crystal; symmetry; system; functional; remark; result
the gas-phase ion-pair formation e⁻ + SnF4(NH3) → SnF3(NH3)⁺ + F⁻ + e⁻; -; -; ωB97M-V//ωB97X-D3(BJ); not checked against measurements; reaction threshold energy from thermochemistry at 0 K 9.20 eV
O + Ne system (two neutral atoms in free space); -; lowest electronic state found, classical scattering by the repulsive part of the potential, Ne striking O at rest, by laboratory energy; scalar-relativistic r2SCAN; not checked against measurements; "cross-section for nuclear stopping at an energy of 226 eV 166 eV Å²; cross-section for nuclear stopping at an energy of 678 eV 273 eV Å²; cross-section for nuclear stopping at an energy of 2261 eV 395 eV Å²; cross-section for nuclear stopping at an energy of 6784 eV 426 eV Å²"
gas-phase reaction SiH3(NHEt) → SiH3(NH2) + C2H4; -; -; ωB97M(2)//PBE0-D3(BJ); not checked against measurements; enthalpy of reaction at 298 K 67.8 kJ/mol
InGaZnO4 in the amorphous phase; -; hydroxyl's O at interstitial H (charge +1); LAK with a full core hole on r2SCAN geometries; "such values missed their lab check; a learned potential made the glass; some sites aren't minima in HSE06; some sites include a lasting rearrangement of the glass"; "8-site average of the K-edge NEXAFS centroid shift for O bonded to 1 In and 1 Ga, with respect to the same atom in the defect-free cell 1.00 eV; shift of the centroid of the O K-edge absorption (relative to the same atom without the defect, mean over the 8 sites where it's bonded to 1 In, 1 Ga and 1 Zn) 0.76 eV; 4-site average of the K-edge NEXAFS centroid shift for O bonded to 1 In and 1 Zn, with respect to the same atom in the defect-free cell 0.75 eV; 11-site average of the K-edge NEXAFS centroid shift for O bonded to 1 In and 2 Zn, with respect to the same atom in the defect-free cell 0.95 eV"
decomposition of surface-bound CCCCC to surface-bound CCC and C2 on silicon-terminated tetragonal MoSi2(112); -; -; rev-vdW-DF2; "not checked against measurements; the surface itself rearranges"; ΔE of reaction with adsorbates at infinite separation 0.82 eV
Zr(NEtMe)4 adsorbed on bare NiSi(010), in the setting Pnma, whose b is the shortest axis; -; coverage 0.44 per nm², intact; vdW-DF2; "not checked against measurements; partly dissociated, with a bond stretched by over 18%; the thin slab distorts; the surface is metastable, as it has a lower form"; ΔE_ads (negative means binding) -1.71 eV
SiH⁻ + SiH3O channel of dissociative attachment to SiH(OSiH3) in the gas phase; -; -; B2GP-PLYP-D3(BJ)//ωB97X-D3(BJ); not checked against measurements; reaction threshold energy from thermochemistry at 0 K 4.18 eV
polar orthorhombic (Pca21) HfO2; -; (001) film at +2% biaxial strain, uniform polarization reversal with oxygen crossing the cation planes, through Pbcm; DFT (r2SCAN); not checked against measurements; "transition-state energy for polarization switching, relative to the initial polar state 190.6 meV per formula unit; ferroelectric polarization P_s along c, half of the total reversal 2P_s 72.8 μC/cm2"
α-quartz SiO2; P3221; B on Si's site next to interstitial H, charge -1, spin 1/2, about C1 symmetry, nucleus: B with 4 O at 1.46 to 1.47 Å, part of the defect, 2.69 Å from the atom with the most spin; r2SCAN on HSE06 geometries; "this charge is never the stable one; in a test radical the isotropic part was over 25% off the all-electron value"; "¹¹B isotropic HFCC -1.13 MHz; ¹¹B anisotropic hyperfine constant b (A∥ = a + 2b) 1.11 MHz"
gas-phase reaction ZrMeCl3 → ZrCl3 + Me; -; -; PBE0-D3(BJ); -; "Zr-C internuclear distance to the outgoing ligand in the undissociated reactant 2.174 Å; total Wiberg-Mayer bond order to the leaving ligand 0.94; inverse compliance constant of the breaking bond 206 N/m; q_Bader(leaving ligand) in the reactant -0.46 e; electronic dissociation energy with fragments kept at their geometries in the reactant 345 kJ/mol"
polar orthorhombic Hf0.5Zr0.5O2 (space group 29) with cation-site Y at 6.25% and compensating O vacancies on 1.56% of the O sublattice; -; (001) film at -1% biaxial strain, one quasi-random Hf15Zr15Y2O63 cell, uniform polarization reversal with the polar and spacer layers swapping roles; r2SCAN+rVV10; -; "anion switching displacement relative to the cations (mean) 0.545 Å; effective charge of an anion over its travel -2.00 e"
extra Cu atom in methyl-doped organosilicate glass (SiCOH) at one CH3 to three Si; -; Fermi level at mid-gap; DD-PBE0 on r2SCAN geometries; "not checked against measurements; the glass is a bond-switching model"; thermodynamically stable charge state 1 e
ZrNbP; Pnma; r2SCAN structure, axes b < a < c; r2SCAN + Boltzmann transport with a constant relaxation time; this method missed its lab check on Hall coefficients for a constant mean free path; "weak-field ordinary Hall coefficient at 295 K with the magnetic field along the a axis -2.86 ×10⁻¹⁰ m³/C; low-field Hall coefficient R_0 for H ∥ b at T = 295 K -6.99 ×10⁻¹⁰ m³/C; low-field ordinary Hall coeff. (295 K, B ∥ c, n-type negative) -8.26 ×10⁻¹⁰ m³/C; ordinary Hall coefficient R_0 in the weak-field limit at 295 K, averaged over directions (negative for electron-like carriers) -6.03 ×10⁻¹⁰ m³/C"
zinc- and silicon-codoped wurtzite AlN, with 16.7% and 16.7% of cation sites occupied, respectively; -; (0001) film at +2% biaxial strain, one quasi-random Al32Zn8Si8N48 cell; r2SCAN+rVV10; -; "cell volume normalized per cation site 21.37 Å^3; axial ratio 1.564; mean dimensionless internal parameter, u 0.3844; mean in-plane stress (tensile positive) 8.5 GPa"
gallium nitride; -; Li_Ga center, net spin 1 μB at charge -1 and 0 μB at charge -2; HISS + one-dimensional multiphonon theory with HSE06 coupling; "from an extrapolated curve; other routes probably dominate; such values missed their lab check badly, and real capture can be far faster"; direct multiphonon-emission cross section for valence-band hole capture at 300 K, q = -2 6.8e-18 cm²
gallium arsenide; -; C_As–H_i, charge 0, C3v symmetry, local vibrational mode: the 2nd highest of 4, a bend or wag of H across its bond to C, 2-fold degenerate; RPBE at r2SCAN's lattice; -; vibrational wavenumber in the harmonic approximation using a cell with 64 sites and a single k point 765 cm^-1
amorphous indium gallium zinc oxide with an atomic ratio of In:Ga:Zn = 5:1:6; -; "Zn atom (bonded to 4 O; 2.41 Å from the defect) at an O vacancy holding one H (charge +1; as H on metal; the missing O was bonded to 2 In and 2 Zn; nearest metals Zn at 1.9 Å, In at 2.0 Å, In at 2.2 Å, Zn at 2.4 Å and Zn at 3.0 Å)"; DFT (r2SCAN); "not checked against measurements; a learned potential made the glass; without the cell's charged background, about 0.2 eV higher per unit of positive charge; with the core hole its sign may differ"; "Zn 1s BE shift (initial state only) vs. mean Zn BE of the defect-free film 0.51 eV; initial-state ΔBE(Zn 1s) vs. the same atom without the defect 0.44 eV"
asymmetric 52.2° grain boundary (5 -11 3)/(-5 -9 7) (Σ31) in fluorite CoSi2; -; -; LAK + Landauer transport; "the same calculation in r2SCAN missed its lab check on pure metals' clean boundaries; may depend on the cell's size"; "resistance-area product 2.36 fΩ m²; mean electron reflectance with the (5 -11 3) grain as the incident side 65.2 %; mean electron reflectance with the (-5 -9 7) grain as the incident side 65.9 %; ballistic Landauer conductance per unit area 0.2777 ×10¹⁵ S/m²"
bulk SnO2 (P42/mnm) in which As substitutes for 6.25 mol% of the Sn (dopant density 1.7×10²¹ cm⁻³); -; periodic array of neutral dopants, at the undoped r2SCAN lattice, no spin-orbit coupling; HSE06 on r2SCAN geometries; not checked against measurements; "ratio of free-electron concentration to dopant concentration 1; calculated energy gap of the pure host crystal 2.827 eV"
one Cr atom on a free-standing 1H-TaS2 monolayer with a top-bottom S vacancy pair at the closest possible separation; -; where it lands; rev-vdW-DF2; the same calculation in r2SCAN+rVV10 missed its lab check; atom–sheet distance, measured from the sheet's mid-plane 2.07 Å
titanium; P63/mmc; in tension along [2-1-10], other stresses relaxed; DFT (r2SCAN); in r2SCAN the structure is unstable, or nearly so, even before it's strained; "lateral strain in the [0001] direction at 1% elongation -0.3 %; lateral strain in the [0001] direction at 2.5% elongation -0.7 %; lateral strain in the [0001] direction at 5% elongation -1.5 %; lateral strain in the [0001] direction at 6.2% elongation -2.2 %; lateral strain in the [0001] direction at 7.5% elongation -2.9 %"
O-covered Ir(111) (0.25 ML, fcc sites, 2×2); -; "C atom (in C2H5; bonded to 2 H and C, and to O of the surface) of reacted AlEt3 (split into C4H10Al (on Ir and O) and C2H5 (on O)), coverage 0.98 per nm²"; RPBE ΔSCF on r2SCAN+rVV10 geometries; "its lab check passed, but had no case like this; other products may be lower"; E_B(C 1s) (E_F = 0, calibrated to one experimental line) 285.84 eV
dipolar dissociation (DD) channel e⁻ + SnH2Br → H⁻ + [SnHBr]⁺ + e⁻ (gas phase); -; -; PBE0-D3(BJ)//ωB97X-D3(BJ); not checked against measurements; reaction threshold energy from thermochemistry at 0 K 9.84 eV
reaction MoF6(g) + 2 NH3(g) → Mo(s) + N2(g) + 6 HF(g); -; -; CCSD(T) with measured sublimation enthalpies; -; ΔH_rxn(298 K) -0.09 eV
beta-silicon nitride; -; P_Si–Vac_N, charge 0, on the N site with 3 Si at 1.73 to 1.74 Å, atom: N with 1 P at 1.72 Å and 2 Si at 1.74 to 1.76 Å, 1.7 Å from the defect; HSE06 ΔSCF on r2SCAN geometries; such values missed their lab check; "N 1s binding energy shift with respect to the corresponding site in the pristine bulk 0.34 eV; N 1s BE shift referenced to the mean over N sites in the pristine host 0.44 eV"
gas-phase reaction HCN → CN + H; -; -; a collision-limit estimate on CCSD(T)//PBE0-D3(BJ) with Lindemann falloff; "not checked against measurements; a large T1 diagnostic"; upper-limit log10 k (k in s⁻¹) at 300 °C with 100 Pa of N2 as bath gas -37.4
amorphous Al2O3 film surface with an areal OH density of 7.2/nm²; -; "HfCl4 adsorbed on a full inhibitor layer of bis(dimethylamino)dimethylsilane (bound by SiMe2(NMe2)2 + H* → SiC4H12N* + C2H7N; 1.8 per nm²), less one molecule per cell,, 1.11 nm² cell, gas at 10 Pa"; transition-state theory on rev-vdW-DF2//r2SCAN+rVV10; "not checked against measurements; one patch of a glass that a learned potential made; the slab has a lower form; with estimated vibrations"; base-10 logarithm of the equilibrium fractional coverage of the intact adsorbate at 250 °C, without reactions 0.0
native oxide of molybdenum, modeled as amorphous MoO3 with 4.1 OH per nm²; -; reaction butanal → butanal* (bound by its C and its O), 1.46 nm² cell; r2SCAN+rVV10; one patch of a glass that a learned potential made; "d_TS(C–O) of the bond formed in the reaction 2.05 Å; d_TS(O–Mo) of the bond formed in the reaction 2.06 Å; TS imaginary frequency (lower bound) 224 cm^-1"
bixbyite indium(III) oxide; Ia-3; N_O center, charge +3, 2 unpaired electrons, N relaxed off the site, no free-carrier scattering, 1e20 defects/cm³; PBEsol (partly with r2SCAN force constants) + T-matrix and Boltzmann transport; "the same calculation in r2SCAN missed its lab check on dopants that give free carriers; the defect's scattering is probably a little low; leaves out scattering by the defect's spin or reorientation; rough, as an atom is too loosely held to be harmonic"; "lattice thermal conductivity (LTC) at T = 200 K 10.2 W m⁻¹ K⁻¹; lattice thermal conductivity (LTC) at T = 400 K 6.06 W m⁻¹ K⁻¹; lattice thermal conductivity (LTC) at T = 600 K 4.53 W m⁻¹ K⁻¹"
In/Nb co-substituted HfO2 (monoclinic, P21/c) with cation fractions of 12.5% and 12.5%, respectively; -; stress-free, one quasi-random Hf24In4Nb4O64 cell; DFT (r2SCAN); not checked against measurements; ⟨ε_∞⟩ 4.74
osmium; P63/mmc; free-standing 1.19 nm thick (10-10) film, 10 atomic layers, both faces Os-terminated and cut 0.79 Å above the next layer; RPBE on rescaled r2SCAN geometries; not checked against measurements; "energy per atom relative to the bulk crystal at 0 K 0.478 eV/atom; effective surface energy γ_eff at 0 K (excess energy per nominal area) 3.18 J m-2"
formation of V(NH2)(OH)Cl3 from VOCl3 and NH3 via gas-phase addition; -; -; transition-state theory with Eckart tunneling on ωB97M-V//ωB97X-D3(BJ); "not checked against measurements; may be far slower at low pressure"; "common logarithm of the limiting high-pressure reaction probability per collision at 100 °C -28.8; common logarithm of the limiting high-pressure reaction probability per collision at 200 °C -23.8; common logarithm of the limiting high-pressure reaction probability per collision at 300 °C -20.4; common logarithm of the limiting high-pressure reaction probability per collision at 400 °C -18.0"